formula; symmetry; case; method; remark; result; measured
Ba4PTe2Br; I4/mmm; -; WC; -; calculated smallest direct gap 0.795 eV; -
CB4Cl6O; R3m; -; optB86b-vdW; -; calculated smallest direct gap 4.152 eV; -
Gd2Ni8AlGe; Immm; -; PET-OMat-S (machine-learned potential); without LO-TO splitting; highest zone-center phonon frequency 381 cm⁻¹; -
UCoGa5; P4/mmm; +2% uniaxial strain along [001]; PET-OMat-S (machine-learned potential); -; "energy relative to the unstrained cell 2.885 meV/atom; uniaxial stress, positive in tension 2.548 GPa"; -
anti-La2O3-type Mg3N2; -; -1.5% biaxial strain in the (11-20) plane; HSE06; -; mean electron effective mass 0.21 electron masses; -
C11H20N2O3; P1; -; r2SCAN+D3(BJ); -; calculated smallest direct gap 5.186 eV; -
Mo5Al2C2N; R-3m; -; PET-OMat-S (machine-learned potential); -; bulk modulus 214 GPa; -
TiMnCoGa; F-43m; -; PBEsol; -; net magnetic moment 0.2 μB per atom; -
TiOsFeAl; F-43m; -; LDA; -; volume 13 Å³ per atom; -
La4InGa3O12; P-1; -; mBEEF; doubtful: it includes the strain energy of another functional's geometry; formation energy -2.9 eV per atom; -
Cu2ZnZrSe4; I-42m; -; SevenNet-0 (machine-learned potential); -; "elastic constant C44 18.20 GPa; Poisson's ratio (Hill average) 0.435"; -
Ca3ScPt4; P4/mmm; -; PBEsol; -; volume 19 Å³ per atom; -
BaScAgSe3; P21/m; +1.6% biaxial strain in the (001) plane; r²SCAN; -; "longest distance from Ba to its first shell of neighbours 3.409 Å; strain normal to the (001) plane -1.183 %"; -
Sb2InSn; P4/mmm; -2% biaxial strain in the (001) plane; r²SCAN; -; strain normal to the (001) plane 0.564 %; -
Fe3InCd2; P4/mmm; -; r²SCAN; without LO-TO splitting; highest zone-center phonon frequency 213 cm⁻¹; -
ErRu2GeC; Cmcm; -; PET-OMat-S (machine-learned potential); -; "shear modulus (Hill average) 58.50 GPa; Young's modulus (Hill average) 157.4 GPa; Poisson's ratio (Hill average) 0.346; longitudinal speed of sound in a polycrystal 5.065 km/s; transverse speed of sound in a polycrystal 2.459 km/s; elastic Debye temperature 329.4 K"; -
TiSnPtSe6; P3m1; -; r2SCAN+D3(BJ); -; formation energy -0.7 eV per atom; -
Sn2GePb; I-42d; +1.5% uniaxial strain along [001]; PBEsol; -; volume 33 Å³ per atom; -
Mg4Ta2O9; P-3; -; HSE06@PBE; -; calculated smallest direct gap 2.634 eV; -
Cr2MoVN4; P-6m2; -2.25% biaxial strain in the (0001) plane; r²SCAN; -; calculated band gap 0.0 eV; -
CSe2; C2/c; -; r2SCAN+D3(BJ); doubtful; Poisson's ratio (Hill average) 0.275; -
ZrRu2N; P4/nmm; on the lattice of ZrNb2N; HSE12s; -; "density of states within about 0.2 eV of the Fermi level 0.407 states/eV per atom; spin polarisation near the Fermi level -56.96 %; largest spin moment on one atom 1.273 μB"; -
ordered Fe3Ga0.5In0.5; P4/mmm; -; SevenNet-0 (machine-learned potential); -; volume 13 Å³ per atom; -
BaCuSnF6; C2; -; HSE06; -; calculated band gap 3.3 eV; -
Cu4CdHgSn2Te8; Amm2; at 2 GPa; r²SCAN; -; "longest distance from Cu to its first shell of neighbours 2.554 Å; change in volume -3.685 %"; -
SrCoF6; R-3m; -; PET-OMat-S (machine-learned potential); -; lowest optical phonon at the zone centre (negative if imaginary) -62.23 cm⁻¹; -
FeNi4; I4/m; -; HSE06; -; calculated band gap 0.0 eV; -
Ge3SSe3Te2; P3m1; -2.4% biaxial strain in the (0001) plane; r2SCAN+D3(BJ); -; volume 23 Å³ per atom; -
InGa2Al3As6; P3m1; -; r²SCAN; -; volume 24 Å³ per atom; -
K2S5; C2/m; -; r²SCAN; -; "density 2.269 g/cm³; mean distance to the nearest neighbour 2.438 Å; lattice constant a 10.33 Å; lattice constant b 7.815 Å; lattice constant c 4.726 Å; β of the conventional cell 113.8 °"; K2S5 (P212121): density = 2.128 g/cm³
Fe4CoSb4; I4/m; -; r²SCAN; -; formation energy 0.1 eV per atom; -
Lu2SnO; P4/nmm; -; OFR2; -; density of states within about 0.2 eV of the Fermi level 0.139 states/eV per atom; -